Computed values

[scalar-relativistic LDA] an isolated pair of neutral Zn and Pd atoms, lowest electronic state found, relative to the separate atoms (remark: not checked against measurements): interatomic potential energy U(r) at r = 0.7 Å = 611.8 eV, interatomic potential energy U(r) at r = 0.8 Å = 366.5 eV, interatomic potential energy U(r) at r = 0.9 Å = 228.0 eV, interatomic potential energy U(r) at r = 1 Å = 143.6 eV, interatomic potential energy U(r) at r = 1.1 Å = 90.57 eV, interatomic potential energy U(r) at r = 1.2 Å = 56.70 eV